TaHfC₂ (I4₁/amd) by r2SCAN → magnetic moment 0.00 μB/atom
Hg₃Ti₅ (P4/mmm) by r2SCAN (remark: the magnetic order is undecided) → magnetic moment 0.00 μB/atom